When tetragonal Ga4CuPt (P4/mmm, No. 123) is calculated with r²SCAN, the near-Fermi-level density of states (DOS, window half-width ≈ 0.2 eV) is 0.304 states/eV per atom, the intraband plasma frequency ωp (isotropic average) is 7.655 eV, the bare in-plane plasma frequency ωp,ab is 7.816 eV, the c-axis Drude plasma frequency is 7.320 eV, the ρ × λ (directional average) is 9.450 10⁻¹⁶ Ω m² and the basal-plane ρλ is 9.042 10⁻¹⁶ Ω m².